First-principles data

* AuAgIn2Ba2Se2Te4 (#38): PET-OMAD-S (machine-learned potential) lowest optical phonon at the zone centre (negative if imaginary) -46.57 cm⁻¹
* MoAs (#187), on the lattice of MoP: LDA (remark: without LO-TO splitting) highest zone-center phonon frequency 381 cm⁻¹